formula & symmetry & theory & result \\
\hline
Ga$_5$InMg$_7$ & Imm2 & r2SCAN & bare intraband plasma frequency ħω_p 5.86 eV; minimum unscreened ħω_p over polarizations 4.55 eV; energy of the lowest plasmon mode 12.43 eV; LSPR quality factor −ε′/ε″ (λ = 633 nm) 1.7; solar absorptance α$_s$ (opaque) 15 %; T$_{vis}$ of a 10 nm film 16 % \\
Ru$_2$Y$_2$Zn$_{15}$ & R$\bar{3}$m & r2SCAN & bare intraband plasma frequency ħω_p 2.74 eV; minimum unscreened ħω_p over polarizations 2.46 eV; energy of the lowest plasmon mode 14.09 eV; LSPR quality factor −ε′/ε″ (λ = 633 nm) 0.34; solar absorptance α$_s$ (opaque) 34 %; T$_{vis}$ of a 10 nm film 21 % \\
ordered Ga$_{0.3}$Al$_{0.7}$ & C2/m & r2SCAN & bare intraband plasma frequency ħω_p 11.44 eV; minimum unscreened ħω_p over polarizations 11.21 eV; energy of the lowest plasmon mode 15.11 eV; LSPR quality factor −ε′/ε″ (λ = 633 nm) 2.2; solar absorptance α$_s$ (opaque) 8 %; T$_{vis}$ of a 10 nm film 7 % \\
GeP & P$\bar{3}$m1 & r²SCAN+rVV10 & bare intraband plasma frequency ħω_p 2.91 eV; energy of the lowest plasmon mode 18.23 eV; onset of interband transitions 0.65 eV; solar absorptance α$_s$ (opaque) 48 %; T$_{vis}$ of a 10 nm film 17 %; spectral width of the hyperbolic regime 0.00 eV \\
CuNi$_4$ & I4/m & r2SCAN & bare intraband plasma frequency ħω_p 6.00 eV; energy of the lowest plasmon mode 4.97 eV; transparency window width above the plasmon energy 0.00 eV; LSPR quality factor −ε′/ε″ (λ = 633 nm) 0.74; solar absorptance α$_s$ (opaque) 26 %; T$_{vis}$ of a 10 nm film 22 % \\
Ba$_2$Ga$_3$MgSn$_4$ & P$\bar{4}$m2 & r2SCAN & bare intraband plasma frequency ħω_p 4.61 eV; minimum unscreened ħω_p over polarizations 1.19 eV; energy of the lowest plasmon mode 11.46 eV; solar absorptance α$_s$ (opaque) 40 %; T$_{vis}$ of a 10 nm film 16 %; spectral width of the hyperbolic regime 0.24 eV \\
IrNb$_4$S$_8$ & P6$_3$/mmc & r2SCAN & bare intraband plasma frequency ħω_p 1.73 eV; minimum unscreened ħω_p over polarizations 1.64 eV; energy of the lowest plasmon mode 22.01 eV; solar absorptance α$_s$ (opaque) 61 %; T$_{vis}$ of a 10 nm film 34 %; spectral width of the hyperbolic regime 0.00 eV \\
full-Heusler MnRu$_2$Si & - & r2SCAN & bare intraband plasma frequency ħω_p 3.93 eV; energy of the lowest plasmon mode 20.11 eV; solar absorptance α$_s$ (opaque) 47 %; T$_{vis}$ of a 10 nm film 18 %; mean imaginary part of the interband dielectric function from 800 to 2500 nm 17 \\
AuSn$_3$Sr$_2$ & Cm & r2SCAN & bare intraband plasma frequency ħω_p 2.89 eV; minimum unscreened ħω_p over polarizations 2.26 eV; energy of the lowest plasmon mode 12.06 eV; solar absorptance α$_s$ (opaque) 43 %; T$_{vis}$ of a 10 nm film 21 %; spectral width of the hyperbolic regime 0.00 eV \\
BiPt$_7$Sb$_2$ & I4/mmm & r2SCAN & bare intraband plasma frequency ħω_p 3.64 eV; minimum unscreened ħω_p over polarizations 3.38 eV; energy of the lowest plasmon mode 20.69 eV; LSPR quality factor −ε′/ε″ (λ = 633 nm) 0.16; solar absorptance α$_s$ (opaque) 36 %; T$_{vis}$ of a 10 nm film 18 % \\
Ba$_2$Ga$_4$Pt$_3$Rh & P$\bar{4}$m2 & r2SCAN & bare intraband plasma frequency ħω_p 3.66 eV; minimum unscreened ħω_p over polarizations 2.74 eV; energy of the lowest plasmon mode 11.97 eV; LSPR quality factor −ε′/ε″ (λ = 633 nm) 0.50; solar absorptance α$_s$ (opaque) 38 %; T$_{vis}$ of a 10 nm film 33 % \\
CoAl3 & P63/mmc & r2SCAN & bare intraband plasma frequency ħω_p 3.72 eV; minimum unscreened ħω_p over polarizations 3.57 eV; energy of the lowest plasmon mode 18.00 eV; solar absorptance α$_s$ (opaque) 53 %; T$_{vis}$ of a 10 nm film 20 %; spectral width of the hyperbolic regime 0.00 eV \\
AuLaSi$_3$ & I4mm & r2SCAN & bare intraband plasma frequency ħω_p 5.05 eV; minimum unscreened ħω_p over polarizations 3.25 eV; energy of the lowest plasmon mode 14.33 eV; solar absorptance α$_s$ (opaque) 38 %; T$_{vis}$ of a 10 nm film 16 %; spectral width of the hyperbolic regime 0.00 eV \\
CuPdSnTi & F$\bar{4}$3m & r2SCAN & bare intraband plasma frequency ħω_p 4.16 eV; energy of the lowest plasmon mode 13.83 eV; solar absorptance α$_s$ (opaque) 52 %; T$_{vis}$ of a 10 nm film 36 %; mean imaginary part of the interband dielectric function from 800 to 2500 nm 19 \\
BiNi$_2$Zr$_2$ & P4/mbm & r2SCAN & bare intraband plasma frequency ħω_p 3.20 eV; minimum unscreened ħω_p over polarizations 2.53 eV; energy of the lowest plasmon mode 16.04 eV; solar absorptance α$_s$ (opaque) 41 %; T$_{vis}$ of a 10 nm film 18 %; spectral width of the hyperbolic regime 0.00 eV \\
BiInSnSr & Pmmm & r²SCAN+rVV10 & bare intraband plasma frequency ħω_p 6.42 eV; minimum unscreened ħω_p over polarizations 5.22 eV; energy of the lowest plasmon mode 11.67 eV; LSPR quality factor −ε′/ε″ (λ = 633 nm) 0.97; solar absorptance α$_s$ (opaque) 23 %; T$_{vis}$ of a 10 nm film 21 % \\